Task: estimate the hybrid DFT (HSE06) result for Ag on Zn's site next to a vacancy of Zn in wurtzite ZnO [P63mc] (charge -2, spin 1/2, about Cs symmetry, nucleus: Zn with 4 O at 1.89 to 1.99 Å, 3.19 Å from the atom with the most spin, mean of 2 alike) (remark: the isotropic part lacks core polarization).
Answer: ⁶⁷Zn HFC tensor eigenvalue of least magnitude -6.51 MHz, intermediate-magnitude principal value of the ⁶⁷Zn hyperfine tensor -6.64 MHz and ⁶⁷Zn principal hyperfine coupling constant (largest in magnitude) -9.00 MHz